[r²SCAN+rVV10 + harmonic transition-state theory on rescaled r²SCAN geometries and vibrations] VSi2 (vanadium disilicide) (P6222), N diffusing interstitially, slowest direction, parallel to [001] (remark: not checked against measurements): log₁₀ D (D in m²/s) at 100 °C = -19.6, log₁₀ D (D in m²/s) at 400 °C = -13.5, log₁₀ D (D in m²/s) at 800 °C = -10.6, diffusion E_a (local Arrhenius slope, 400 °C) = 1.02 eV, base-10 logarithm of the Arrhenius prefactor for diffusion in m²/s at 400 °C = -5.9
[HSE06 hybrid DFT] wurtzite gallium mononitride (P63mc), point defect Ta_Ga, charge +1, spin 1/2, about Cs symmetry, nucleus: Ta with 4 N at 1.98 to 2.05 Å, part of the defect and with the most spin (remark: transition-metal guests' couplings missed their lab check; much of the isotropic part may be the PAW potential's error; the PAW potential made test molecules' isotropic parts too large; the orbital term is left out, and may be large; the isotropic part lacks core polarization; in a test radical the isotropic part was over 25% off the all-electron value): ¹⁸¹Ta principal hyperfine constant of smallest magnitude = -195 MHz, principal ¹⁸¹Ta HFCC (second largest in magnitude) = -321 MHz, ¹⁸¹Ta A-tensor principal component with the largest absolute value = -421 MHz
[HSE06 hybrid DFT] HfSiO4 (I41/amd), F on O's site next to Ti on Hf's site, charge -1, spin 1, about Cs symmetry, nucleus: Hf with 8 O at 2.10 to 2.31 Å, 3.55 Å from the atom with the most spin: spin-up minus spin-down electron count in the atom's Voronoi cell = 0.004 electrons, d-orbital spin population in the atom's PAW sphere = 0.004 electrons
[optB88-vdW//rev-vdW-DF2] the reaction NiCp2* → Ni(cyclo[CCHCHCHCH])(Cp)* + H* on Ni/Si-terminated NiSi(111) precovered with 7.8 Ni per nm², 1.54 nm² cell (remark: the same calculation in rev-vdW-DF2 missed its lab check on clean surfaces' barriers; the barrier may be far too high, as the path may not begin at the reactant's lowest pose; it binds differently on the clean surface): change in transition-state energy from the clean surface, with both energies relative to the gas = -1.02 eV
[r²SCAN on HSE06 geometries] monoclinic ZrO2 (P21/c), Ga on Zr's site next to interstitial F, charge -1, spin 1/2, about C1 symmetry, nucleus: O with 1 O at 2.07 Å and 3 Zr at 2.09 to 2.17 Å, 2.07 Å from the atom with the most spin (remark: this charge is never the stable one): ¹⁷O C_Q = -3.91 MHz, spin-up minus spin-down electron count in the atom's Voronoi cell = 0.353 electrons
[r²SCAN+rVV10 on rev-vdW-DF2 geometries] clean rutile TiO2(110), ordered monolayer of the thiol C11H25NS (R-SH → RS* + H*, R = 11-aminoundecyl, H* on a surface anion), 3.49 molecules/nm², 2 per cell (remark: not checked against measurements; sensitive to the slab's thickness; protons moved, so the layer isn't quite the equation's product): energy of reaction per attached molecule starting from the unfunctionalised substrate and the gas (negative if downhill) = -1.91 eV
[DD-PBE0 on HSE06 geometries] bixbyite diindium trioxide, Mg_In–Sn_In, charge +1, spin 1/2, on the In site with 6 O at a mean 2.18 Å and the In site with 6 O at a mean 2.19 Å, about C1 symmetry, nucleus: In with 5 O at 2.09 to 2.19 Å, 2.6 Å from the atom with the most spin (remark: the isotropic part lacks core polarization): A_iso(¹¹⁵In) = -181 MHz, ¹¹⁵In dipolar hyperfine coupling T (A∥ = A_iso + 2T) = 1.16 MHz
[DFT (PBEsol)] α-cristobalite SiO2(101) with 4.9 single silanols per nm², band of the rock of CH3 bonded to Si (mixed with the antisymmetric Si-C stretch of CH3 bonded to Si; the 2nd highest in wavenumber of 3 such; 2 modes per cell) at the reacting site before the step O-SiMe3* + AlCl3 → O-AlCl2* + SiMe3Cl (earlier: SiMe3(NMe2) binds at O-H and loses NMe2 as HNMe2), 1.6 nm² cell (remark: not checked against measurements; rough, from few k-points): total in-plane IR intensity per cell (both components added) = 71 km/mol
[HSE06 hybrid DFT] BN (F-43m), N on B's site, charge -1, spin 1/2, about Cs symmetry, nucleus: B with 4 N at 1.51 to 1.59 Å, 1.51 Å from the atom with the most spin (remark: in a test radical the isotropic part was over 25% off the all-electron value): A(¹¹B) principal value (smallest in magnitude) = -1.29 MHz, intermediate-magnitude principal value of the ¹¹B hyperfine tensor = -7.11 MHz, largest-magnitude principal value of the ¹¹B hyperfine tensor = -8.83 MHz, core contribution to A_iso(¹¹B) = 1.07 MHz
[G0W0@ωB97X-D3(BJ)//ωB97X-D3(BJ)] gaseous GaH2(NMe2), name: (dimethylamido)dihydridogallium: negative of the energy of occupied level 1 relative to vacuum, counted from the highest, degenerate levels grouped = 8.6 eV
[r2SCAN meta-GGA] PtAl2 (platinum dialuminide) (Fm-3m), fluorite, sheared on the (110) plane in the [1-10] direction, all other stresses relaxed to zero (remark: past the peak, where the crystal may have given way; past the first instability in r2SCAN): normal strain ε_n across the shear plane at γ = 43.8% = 8.8 %
[optB86b-vdW on r²SCAN geometries] ZrC (zirconium(IV) carbide) (Fm-3m), Os solute, chemical potentials bounded by the elemental phases or spontaneous vacancy formation, competing compounds not considered (remark: the same calculation in r2SCAN missed its lab check): equilibrium E_a for C-vacancy-assisted diffusion from the ground-state site, Zr-rich = 4.18 eV, activation energy for C-vacancy-mediated diffusion at equilibrium under C-rich conditions, referenced to the most stable site = 7.74 eV
[BEEF-vdW on rev-vdW-DF2 geometries] bare Al(111), ordered monolayer of the sulfonic acid C8H18O3S (R-SO3H → RSO3* + ½ H2, R = octyl), 4.15 molecules per nm², 2 per cell (remark: this kind of calculation missed its lab check; such changes were mostly too negative; a thicker slab binds a little more weakly): work function shift relative to the uncoated surface = -0.75 eV
[ωB97M-V/SMD//B3LYP-D4] Si–Sn oxidation reaction between HO2⁻ and the SiH2(OH)–SnH3 molecular cluster model of SiGeSn in aqueous solution, stepwise oxidative pathway, 1 M etchant, 3 added explicit waters (remark: this method missed its lab check): free energy of the adduct intermediate relative to the isolated reactants at 25 °C = -14.5 kJ mol⁻¹, relative Gibbs energy of TS2 at 25 °C (forming Sn–O, breaking Si–Sn and O–O, transferring H, separated reactants = 0) = 8.0 kJ mol⁻¹
[rev-vdW-DF2] reaction 2 NiCp(NO)(g) + 15/2 Al(CH3)2Cl(g) → Ni2Al3(s) + 2 AlCp(g) + 5/2 AlCl3(g) + 2 CO(g) + 3 H2(g) + N2(g) + 13 CH3(g) (remark: this method missed its lab check, putting depositions too far uphill): electronic contribution to the reaction energy = 22.51 eV, reaction free energy at 200 °C with each gas at 1 bar = 12.41 eV, reaction free energy at 300 °C with each gas at 1 bar = 10.69 eV, reaction free energy at 400 °C with each gas at 1 bar = 8.97 eV
[rev-vdW-DF2] reaction CuCl* + H* → Cu* + HCl* on Al-terminated θ-CuAl2(001) precovered with 19.2 H per nm², A = 1.46 nm² (remark: this method puts whole depositions too far uphill): reaction energy relative to isolated adsorbed species, without coadsorbate interactions = 1.31 eV